r²SCAN predicts that AlB2-type gadolinium diboride has an interband imaginary permittivity ε″ at 3 eV of 9.8 and an interband imaginary permittivity ε″ at 5 eV of 7.7.